Simulation summary

Within DFT (PBEsol), the band of the bend of CH bonded to two C (the 7th highest in wavenumber of 9 such; one mode per cell) at the reacting site after the step N-H* + SiPh(OMe)3 → N-SiPh(OMe)2* + MeOH on β-Si3N4(0001) surface terminated with 6.0 NH2 and 6.0 NH per nm² (slab model with a cell area of 1.5 nm²) (remark: not checked against measurements; the product may have lower forms) is found to have an IR intensity per cell with the field normal to the surface of 0.2 km/mol. SiH2I2(ads) → SiH2I(ads) + I(ads) on MoSi2(112) (tetragonal, Si termination, Cl precoverage 8.1 nm⁻²) (periodic surface cell of 1.24 square nanometres) was studied in rev-vdW-DF2 (remark: this method missed its lab check on clean surfaces' barriers; the surface itself rearranges; the layer has a lower arrangement that the search missed; the layer rearranges into a higher form than its reference, and a lower one may exist; may include a further rebuilding of the surface; the barrier may be too low, as DFT didn't follow the whole path), where its E_TS − E_IS, with the adsorbed reactant as initial state equals 2.22 eV. Within r2SCAN+rVV10//rev-vdW-DF2, the reaction Rh(EtCp)* → Rh* + (EtCp)* on Rh(100) (remark: the same calculation in rev-vdW-DF2 missed its lab check; DFT didn't follow the whole path) is found to have an E_TS − E_IS, with the adsorbed reactant as initial state of 0.95 eV. The band of the antisymmetric La-O stretch of O bonded to Hf and three La (mixed with the Hf-O stretch of OH bonded to Hf and two La; skeletal bend at La bonded to eight O; one mode per cell) at the reacting site after the step O-H* + HfCl4 → O-HfCl3* + HCl on hydroxylated h-La2O3(0001) (10.0 OH nm⁻²) (slab model with a cell area of 1.2 nm²) was studied in DFT (PBEsol) (remark: one of several forms of this termination; the product may have lower forms), where its average bond length for the stretching mode equals 2.489 Å. Within LC-ωPBE-D3(BJ)/SMD//B3LYP-D4, the wet-etch step in which aqueous F⁻ breaks the Si-Ge bond of the SiGe cluster model SiF3-Ge(GeH3)3 (3 extra explicit H2O, [etchant] = 1 M, associative pathway) (remark: this method missed its lab check) is found to have a relative Gibbs energy of intermediate 1 (adduct, 25 °C, separated reactants = 0) of -13.7 kJ/mol, a G(TS2) − ΣG(isolated reactants) for the Si–O bond-forming step at 25 °C of 9.7 kJ/mol, a ΔG of the second intermediate vs. separated reactants (adduct, 25 °C) of -5.9 kJ/mol, a TS3 free energy vs. free reactants (Si-Ge bond rupture, 25 °C) of 39.8 kJ/mol, a relative free energy ΔG of the bond-cleaved intermediate Int3 bearing a new group on the centre at 25 °C (separated reactants taken as zero) of 23.7 kJ/mol and a Gibbs free energy of the fourth transition state (H transfer) relative to the separated reactants at 25 °C of 22.9 kJ/mol. Within DD-r2SCAN, a Pt(i) center in α-aluminum(III) oxide (R-3c) (total magnetic moment 1 μB for q = +1 and 0 μB for q = 0) (remark: one vibration describes it poorly; such barriers missed their lab check, and real ones can be far lower) is found to have a hole capture barrier from Marcus theory (initial charge state 0) of 1.06 eV. Within r2SCAN+rVV10, the band of the bend of OH bonded to Si (mixed with the Si-O stretch of OH bonded to Si; motion of the slab's own bonds; the 2nd highest in wavenumber of 3 such; one mode per cell) at the reacting site before the step O-H* + (O)2Hf(C5H5)(NMe2)* → (O)3Hf(C5H5)* + HNMe2 (earlier: HfCp(NMe2)3 binds at O-H and loses NMe2 as HNMe2, then the grafted group loses NMe2 as HNMe2 to another O-H) on SiO2 (amorphous, surface OH: 4.1 nm⁻²) (slab model with a cell area of 1.5 nm²) (remark: one small patch, and a learned potential made the glass) is found to have a portion of the band attributable to the stated motion of 43 %. Within ωB97X-D3(BJ), the gas-phase reaction Al(CH3)3 + B(OH)(OSiH3)2 → Al(OB(OSiH3)2)(CH3)2 + CH4 (second reactant: a molecular model of boron's hydroxyl; surface modeled: silica) (remark: the new group bends back onto the metal, which a surface may not allow) is found to have an Al–O Mayer bond order in the first product (new bond) of 0.82. A neutral N atom on Ge's site in bare Ge(001)-(2×1) surface, biaxial strain −3.0% (1.20 nm² simulation cell) was studied in rev-vdW-DF2//r2SCAN+rVV10 (remark: r2SCAN+rVV10 missed its lab check; may include the trapping of the dopant's carrier), where its E_seg(9→1), top layer, negative = favourable equals -1.79 eV, its segregation energy from the ninth to the fourth atomic layer (between the dimer rows), negative if favourable equals 0.00 eV, its E_seg, 9th → 4th layer, under a dimer row (negative if favorable) equals -0.75 eV and its segregation energy to the 6th atomic layer from the 9th (negative = energetically favored) equals -0.12 eV. Within HSE06-D3(BJ)//r2SCAN+rVV10, the etch step (*Si)2(*SiH)GeF + HF(g) → (*Si)2GeF2 + *SiH2 (HF breaking the Ge-Si dimer bond) on Si0.5Ge0.5(100) 2×1 with a single H bonded to each dimer atom (Ge site, starting bonds (Å): F 1.76, Si 2.40, Si 2.41, Si 2.45, cell 1.22 nm²) (remark: not checked against measurements; one random arrangement of the alloy) is found to have an adsorption energy before reaction (negative if bound) of -0.49 eV. Within DFT (r2SCAN), Zn-Zr co-doped h-BN-like AlN (16.7% Zn, 16.7% Zr of cation sites), constrained to be planar (on a wurtzite-phase (0001) template at -3% epitaxial strain, single quasirandom Al32Zn8Zr8N48 supercell) (remark: not checked against measurements) is found to have an a-axis lattice parameter of 3.128 Å and a c of 5.148 Å. An O atom (bonded to 2 In and 2 Ga at 1.97 to 2.19 Å) in amorphous indium-gallium oxide (2:1 In:Ga) (quenched structure 5, no defects) was studied in r2SCAN with semicore states (remark: such values missed their lab check; a learned potential made the glass), where its nuclear quadrupole coupling constant C_Q of ¹⁷O equals 3.01 MHz. An ordered monolayer of the carboxylic acid C8H8O2 (R-COOH → RCOO* + ½ H2, R = benzyl) on clean Pt(111) was studied in rev-vdW-DF2 (remark: not checked against measurements; a small difference, which magnifies errors), where its ΔE_rxn per additional molecule for a coverage change from 3.75 to 4.28 nm⁻² (exothermic if negative) equals 0.5 eV and its ΔE_rxn per additional molecule for a coverage change from 4.28 to 5.00 nm⁻² (exothermic if negative) equals 0.3 eV. Within HISS, O-site N near the a-HfO2/a-InGaZn4O7 interface (0.8 Å from interface 2 in a-InGaZn4O7, coordinated by 1 Hf, 1 In and 2 Zn) (remark: one site in one model; a metastable level in HSE06; the glass itself may hold the carrier; includes a wider rearrangement of the stack; not converged with the cell's size; the same calculation in HSE06 missed its lab check) is found to have a thermodynamic charge-state transition energy (+4/+3) measured from the valence band top of amorphous InGaZn4O7 of 3.13 eV and a thermodynamic charge-state transition energy (+2/+1) measured from the valence band top of amorphous InGaZn4O7 of 2.94 eV. V migration by the interstitial mechanism in cubic Y2O3 (Ia-3) (path: the lowest for long-range travel, charge +2) was studied in hybrid DFT (HSE06) (remark: the supercell may bias an open shell's anisotropy; not checked against measurements), where its biaxial strain sensitivity of the activation energy for migration, (001) plane, tension positive, signed minimum over orientations equals -79 meV/%, its strain derivative of the migration barrier for biaxial strain in the (001) plane (tensile positive), maximum over orientations equals -4 meV/%, its smallest signed change in migration barrier per unit tensile strain over all orientations, uniaxial stress along [110] equals -85 meV/% and its maximum strain derivative of the migration barrier over orientations, uniaxial stress along [110] (tensile strain positive) equals 63 meV/%. The Hf(Zr)–F(O) pair in baddeleyite (zirconium(IV) oxide) (charge 0, spin 1/2, on the O site with 3 Zr at a mean 2.09 Å, about C1 symmetry, nucleus: Zr with 6 O at 2.12 to 2.26 Å and 1 F at 2.23 Å, with the most spin) was studied in PBEsol on HSE06 geometries (remark: not checked against measurements), where its ⁹¹Zr quadrupole coupling constant C_Q equals -36.0 MHz.